First-principles data

Task: estimate the r2SCAN + T-matrix and Boltzmann transport result for N in an interstitial position in diamond (carbon) (neutral, 1 unpaired electron, 1e20 defects/cm³) (remark: this method missed its lab check; leaves out scattering by the defect's spin or reorientation).
Answer: lattice thermal conductivity at 300 K (with only the defect's force-constant change, as if it had no mass) 995 W/(m K)

Q: What does DD-r2SCAN give for a Cl atom occupying an O lattice site in cuprite cuprous oxide (in its lowest form at each charge) (remark: not checked against measurements)?
A: The lowest principal value of the elastic dipole (positive if it expands the crystal) (charge +1, Fermi level at the valence band top) is 14.7 eV, the middle principal value of the elastic dipole (positive if it expands the crystal) (charge +1, Fermi level at the valence band top) is 14.8 eV and the highest principal value of the elastic dipole (positive if it expands the crystal) (charge +1, Fermi level at the valence band top) is 14.8 eV.

Task: estimate the LAK result for pentaniobium trisilicide (space group No. 140) (r2SCAN structure).
Answer: ballistic conductance per area (across the (001) plane) 0.431 ×10¹⁵ S/m², ballistic conductance per area (across the (100) plane) 0.412 ×10¹⁵ S/m², ballistic conductance per area (across the (110) plane) 0.419 ×10¹⁵ S/m², ballistic conductance per area (across the (101) plane) 0.420 ×10¹⁵ S/m² and ballistic conductance per area (across the (111) plane) 0.420 ×10¹⁵ S/m²

Task: estimate the RPBE//rev-vdW-DF2 result for an adlayer of AlCl on Rh(111) (1.01 nm² cell) (remark: not checked against measurements; lies above a mixture of thinner and denser layers in rev-vdW-DF2).
Answer: mean adsorption energy per adsorbate (negative if bound) (3.0 per nm²) -2.91 eV, mean adsorption energy per adsorbate (negative if bound) (4.0 per nm²) -2.93 eV, mean adsorption energy per adsorbate (negative if bound) (5.0 per nm²) -2.90 eV and mean adsorption energy per adsorbate (negative if bound) (7.0 per nm²) -2.91 eV

Q: What does HSE06 give for a N atom occupying an O lattice site in cassiterite (tin dioxide) (charge 0, spin 1/2, about C2v symmetry, nucleus: Sn with 6 O at 2.04 to 2.07 Å, 4.7 Å from the atom with the most spin) (remark: the isotropic part lacks core polarization)?
A: The isotropic ¹¹⁹Sn hyperfine coupling a is 22.8 MHz and the axial ¹¹⁹Sn hyperfine coupling b (A∥ = a + 2b) is 0.62 MHz.

Task: estimate the LAK + Landauer transport result for the Ag-decorated Σ3(111)/[1-10] coherent twin GB in fcc-Cu (substituting for Cu, 3.01 solute atoms per nm²) (remark: the same calculation in r2SCAN missed its lab check on pure metals' clean boundaries; the solute hardly binds there; the solute's site lies off the boundary plane; may not be converged).
Answer: specific resistance added to the clean boundary's 0.0313 fΩ m², specific resistance 0.0570 fΩ m², mean electron reflection probability 5.97 % and Landauer conductance per area 1.049 ×10¹⁵ S/m²

Q: What does r2SCAN give for N on As's site next to a vacancy of As in zinc-blende GaAs (space group F-43m) (charge -1) (remark: such values missed their lab check, which had only other elements; one k-point can split like atoms by about 0.3 eV)?
A: The initial-state Ga 2p binding-energy shift from the perfect crystal (one atom 4.0 Å from the defect's centre) is 0.11 eV, the initial-state Ga 2p binding-energy shift from the perfect crystal (one atom 4.2 Å from the defect's centre) is -0.32 eV, the initial-state Ga 2p binding-energy shift from the perfect crystal (one atom 4.3 Å from the defect's centre) is -0.42 eV, the initial-state Ga 2p binding-energy shift from the perfect crystal (one atom 6.0 Å from the defect's centre) is -0.37 eV and the initial-state Ga 2p binding-energy shift from the perfect crystal (one atom 6.6 Å from the defect's centre) is -0.37 eV.

Task: estimate the r2SCAN result for a Ga atom (bonded to 5 O; to 4 O without the defect; 2.48 Å from the defect) at interstitial H (charge -1; as a hydroxyl; nearest metals Ga at 2.4 Å, Ga at 2.5 Å, Zn at 2.6 Å, Zn at 2.7 Å and In at 2.8 Å) in amorphous 1:3:2 indium-gallium-zinc oxide (remark: not checked against measurements; a learned potential made the glass; metals trap two of the electrons, and in HSE06 such forms are almost never as stable as charge +1; without the cell's charged background, about 0.2 eV higher per unit of positive charge; with the core hole its sign may differ).
Answer: initial-state Ga 1s binding-energy shift (relative to its element's mean in the defect-free film) -0.19 eV and initial-state Ga 1s binding-energy shift (relative to the same atom without the defect) -0.33 eV

Task: estimate the PBEsol ΔSCF on r2SCAN+rVV10 geometries result for a surface O atom (bonded to 5 Al; 2.2 Å below the adsorbate-free surface's top heavy atom) beside reacted ZnEt2 (split into C2H5Zn (on O) and C2H5 (on Al)) on clean α-Al2O3(0001) (coverage 0.73 per nm²) (remark: its lab check passed, but had no case like this; other products may be lower).
Answer: core-level O 1s binding energy (from the vacuum level of the adsorbate-free surface, calibrated to one measured line) 535.83 eV and core-level O 1s binding-energy shift (relative to the substrate's own line) 0.37 eV

Task: estimate the optB88-vdW//r2SCAN+rVV10 result for tetrakis(dimethylamido)hafnium adsorbed on a full inhibitor layer of bis(dimethylamino)dimethylsilane (bound by SiMe2(NMe2)2 → SiC6H17N2* + ½ H2; 2.0 per nm²), less one molecule per cell, on clean (110) surface of molybdenum (1.54 nm² cell) (remark: not checked against measurements; the inhibitors move aside, over an unknown barrier).
Answer: molecular adsorption energy (negative if bound) -1.30 eV

Q: What does r2SCAN give for an O atom (bonded to 2 In, 1 Ga and 1 Zn; 3.15 Å from the defect) at an O vacancy holding one H (charge -1; as H on metal; the missing O was bonded to 1 In, 1 Ga and 1 Zn; nearest metals Ga at 1.7 Å, In at 2.1 Å, Zn at 2.5 Å, Ga at 2.9 Å and Ga at 3.1 Å) in amorphous In-Ga-Zn oxide (In:Ga:Zn = 1:2:1) (remark: not checked against measurements; a learned potential made the glass; it may ionize in a larger cell; metals trap two of the electrons, and in HSE06 such forms are almost never as stable as charge +1; without the cell's charged background, about 0.2 eV higher per unit of positive charge; with the core hole its sign may differ)?
A: The initial-state O 1s binding-energy shift (relative to its element's mean in the defect-free film) is 0.07 eV and the initial-state O 1s binding-energy shift (relative to the same atom without the defect) is -0.18 eV.

Task: estimate the optB88-vdW//rev-vdW-DF2 result for H2 on the (0001) surface of ruthenium precovered with 6.9 CH3 species per nm² (1.02 nm² cell) (remark: the same calculation in rev-vdW-DF2 missed its lab check on clean surfaces).
Answer: adsorption energy (negative if bound) -0.36 eV

Task: estimate the PBE0-D3(BJ)/SMD//B3LYP-D4 result for the aqueous oxidation of the Si-Si bond of SiH2(OH)-SiH2BH3⁻ (a cluster model of boron-doped silicon) by HO2⁻ (3 further explicit waters, etchant at 1 mol/L, multistep oxidation) (remark: this method missed its lab check; continuum solvation is poor at so high a charge).
Answer: Gibbs energy barrier at 25 °C (largest rise from the reactants or any minimum reached first) 44.1 kJ/mol and log10 of the Eyring rate per bond in s⁻¹ (25 °C, 1 mol/L of etchant) 5.1

Q: What does r2SCAN give for an O atom (bonded to 1 In, 1 Ga and 1 Zn; to 2 In, 1 Ga and 1 Zn without the defect; 3.16 Å from the defect) at interstitial H (charge -1; as a hydroxyl; nearest metals Ga at 2.5 Å, Zn at 2.7 Å, In at 2.8 Å, In at 3.1 Å and In at 3.1 Å) in amorphous InGaZnO4 of low density (4.75 g/cm³) (remark: not checked against measurements; a learned potential made the glass; metals trap two of the electrons, and in HSE06 such forms are almost never as stable as charge +1; includes a lasting rearrangement of the glass; without the cell's charged background, about 0.2 eV higher per unit of positive charge; with the core hole its sign may differ)?
A: The initial-state O 1s binding-energy shift (relative to its element's mean in the defect-free film) is 0.59 eV and the initial-state O 1s binding-energy shift (relative to the same atom without the defect) is 0.04 eV.

Task: estimate the PBE0-D3(BJ)//ωB97X-D3(BJ) result for the gas-phase dissociative ionization e⁻ + AlH2(nPr) → AlH(nPr) + H⁺ + 2 e⁻ (remark: not checked against measurements).
Answer: thermochemical threshold energy at 0 K 17.01 eV

Q: What does r2SCAN give for an O atom (bonded to 3 Zn at 1.84 to 1.93 Å) in amorphous Ga-Zn oxide (Ga:Zn = 1:5) (defect-free, quenched sample 2) (remark: such values missed their lab check; a learned potential made the glass)?
A: The quadrupole coupling C_Q of ¹⁷O is 4.44 MHz and the field-gradient asymmetry η is 0.63.

Task: estimate the harmonic transition-state theory on RPBE//rev-vdW-DF2 result for surface decomposition of SiBr2Cl* to SiBrCl* + Br* on the Si termination of TaSi2(10-12).
Answer: log10 of the forward rate constant in s⁻¹ (200 °C) 10.7, log10 of the forward rate constant in s⁻¹ (300 °C) 11.0, log10 of the forward rate constant in s⁻¹ (400 °C) 11.3 and log10 of the backward rate constant in s⁻¹ (300 °C, per site at unit coverages) 8.2

Task: estimate the CCSD(T)//PBE0-D3(BJ) result for the gas-phase reaction SnF3Cl → SnF3 + Cl.
Answer: bond dissociation enthalpy at 298 K 350.0 kJ/mol

Task: estimate the transition-state theory on r2SCAN+rVV10 result for the reaction Ru(tmm)(CO)3 → Ru(tmm)(CO)2* + CO (Ru(tmm)(CO)3 = tricarbonyl(trimethylenemethane)ruthenium) at a full inhibitor layer of 1,3-dimethylimidazol-2-ylidene (bound by IMe + H* → C5H9N2*; 0.7 per nm²) on amorphous SiO2 with 4.1 OH per nm² (1.45 nm² cell, gas at 10 Pa) (remark: not checked against measurements; from a constrained structure, not a true saddle; one patch of a glass that a learned potential made; the slab has a lower form; with estimated vibrations).
Answer: log10 of the net rate per site in s⁻¹, ignoring competing reactions (150 °C) -13.4, log10 of the net rate per site in s⁻¹, ignoring competing reactions (250 °C) -11.2 and log10 of the net rate per site in s⁻¹, ignoring competing reactions (350 °C) -9.6

Task: estimate the rev-vdW-DF2 result for the loss of one H atom from adsorbed CHCHCH to the N/Ti-terminated TiN(100) surface, leaving CHCHC* and H*.
Answer: C-H distance in the transition state (breaking bond) 1.54 Å, magnitude of the transition state's imaginary frequency (rigid slab) 1144 cm-1, net Bader charge on the adsorbate in the transition state -0.46 e and zero-point correction to the forward barrier -0.09 eV

Task: estimate the r2SCAN result for P on O's site in bixbyite In2O3 (space group Ia-3) (net spin 1 μB at charge +2 and 0 μB at charge +1) (remark: it has rearranged away from the named sites; one charge is never the lowest (negative U); such energies were too low in their lab check).
Answer: vertical photoionization energy (electron release from charge +1) 1.45 eV

Q: What does harmonic transition-state theory on rev-vdW-DF2 give for the elementary step AlH3* + CuI* → AlH3I* + Cu* on Al-terminated θ-CuAl2(001) (remark: this method missed its lab check on barriers; the surface itself rearranges)?
A: The log10 of the backward rate constant in s⁻¹ (300 °C, per site at unit coverages) is 9.2.

Task: estimate the r2SCAN with semicore states result for an O atom (bonded to 2 In and 1 Zn at 1.94 to 2.14 Å) in amorphous 3:1:2 indium-gallium-zinc oxide (defect-free, quenched sample 5) (remark: such values missed their lab check; a learned potential made the glass; the sign means little, as η is near 1).
Answer: quadrupole coupling C_Q of ¹⁷O -5.71 MHz

Q: What does r2SCAN+rVV10 give for atomic H adsorbed on Si(111), with one CH3 on each top Si atom (coverage 0.87 per nm², reacted: CH4 (with CH3 from the surface, unbound)) (remark: not checked against measurements; other products may be lower)?
A: The reactive adsorption energy from the gas (negative if exothermic) is -1.66 eV.

Task: estimate the LAK on r2SCAN geometries result for an O atom (bonded to 3 Ga at 1.80 to 1.98 Å) in glassy Ga2O3 (defect-free, quenched sample 3) (remark: such values missed their lab check; a learned potential made the glass).
Answer: quadrupole coupling C_Q of ¹⁷O 4.51 MHz

Q: What does r2SCAN give for Na_i in amorphous TiN (relaxed from the largest voids, mean over sites) (remark: a learned potential made the glass)?
A: The Bader charge of Na (at rest) is 0.80 e, the Bader volume of Na (at rest) is 6.9 Å³, the magnetic moment of Na (at rest) is 0.0 μB and the distance from Na to its nearest atom (at rest) is 2.15 Å.

Q: What does CCSD(T)//PBE0-D3(BJ) give for the gas-phase reaction Sn(tBu)(NMe2)3 + HF → Sn(tBu)F(NMe2)2 + HNMe2 (remark: not checked against measurements; the reactants first form a complex; the barrier from the reactants' complex may be much higher)?
A: The activation enthalpy at 298 K (one step, from separated reactants) is -56.2 kJ/mol.

Q: What does r2SCAN+rVV10 give for (Li, B)-codoped w-ZnO with Li on 16.7% and B on 16.7% of cation sites (stress-free, one quasi-random Zn32Li8B8O48 cell, uniform polarization reversal through the layered hexagonal structure) (remark: not checked against measurements)?
A: The switching barrier is 156.2 meV per formula unit, the energy of the reversed state relative to the start, with the dopants left in place is 16.3 meV per formula unit and the spontaneous polarization (half the charge switched along c) is 89.8 μC/cm².

Q: What does r2SCAN give for an O vacancy decorated with NH near the interface of amorphous HfO2 on amorphous InGaZn4O7 (0.2 Å into the amorphous HfO2 from interface 1) (remark: one site in one model; the glass itself may hold the carrier; the passivant doesn't stay bonded at the defect; includes a wider rearrangement of the stack; the same calculation in HSE06 missed its lab check)?
A: The transition level above valence band of amorphous InGaZn4O7 (+3/0) is 1.03 eV.

Q: What does B2GP-PLYP-D3(BJ)//ωB97X-D3(BJ) give for the reaction ZrHCl(g) → ZrH(g) + Cl(g) (remark: not checked against measurements; a ground state's spin is unsure)?
A: The bond dissociation energy at 0 K is 5.31 eV.

Q: What does r2SCAN+rVV10 give for the reaction Si-C + H2O → Si-OH + H-C of one molecule with one Si-C bond in a-SiCN:H with 39 at.% H (modeled as Si36N22C28H54) (mean over 3 typical bonds) (remark: barely checked against measurements; the glass is a bond-switching model; probably about 0.2 eV too low, to judge by coupled cluster on molecules)?
A: The transition-state energy (relative to the free gas and the empty glass) is 2.27 eV and the activation barrier (from the molecule's lowest state beside the bond) is 2.65 eV.

Task: estimate the PBE0-D3(BJ) result for the gas-phase reaction SiCl4 + NH3 → SiCl3(NH2) + HCl.
Answer: reaction enthalpy at 298 K 17.2 kJ/mol and reaction entropy at 298 K and 1 bar 21 J/(mol K)